According to HSE06 hybrid DFT, Y2Te3(001) (space group Fddd) (19.3 Å film) has an IP of 5.35 eV. At the HSEsol level, a (010)-oriented film of Cu2SiS3 (about 11 Å thick (on the ordered crystal's own axes), with Se for the outermost S) shows an IP of 5.10 eV. At the r2SCAN+SOC level, the (11-20) surface of CdInSbS (space group R3m) (6.6 Å film) shows an IP of 5.29 eV. At the GGA-PBEsol level, a two-dimensional structure of In3Ga3SSe5 shows an IP of 5.86 eV. According to SCAN+rVV10, the (10-11) surface of Sn3As2S6 (space group P-3) (13.2 Å film) has an IP of 4.93 eV. According to BEEF-vdW, the (010) surface of CdZnS2 (space group Pmc21) (20.6 Å film) has an IP of 6.13 eV. According to HISS, a (100)-oriented film of CuGa2AsTe2 (about 10 Å thick (on the ordered crystal's own axes)) has an IP of 4.60 eV. At the HISS level, double perovskite Ca2AlNbO6(010) (10.8 Å film) shows an IP of 7.51 eV. According to r2SCAN+D4, the (100) surface of AgIBr2 (space group C2/m) (11.0 Å film) has an IP of 5.85 eV. According to DFT-LDA, a sheet of HfSSe has an IP of 6.03 eV. According to r2SCAN meta-GGA, the (010) surface of Ca5As4P4 (space group C2/m) (12.1 Å film) has an IP of 3.80 eV. According to PBEsol+D3(BJ), a two-dimensional structure of ZnSbI (space group Cmcm) (2 layers) (remark: doubtful: the result may have an error that comes from the set-up or the analysis) has an IP of 4.63 eV.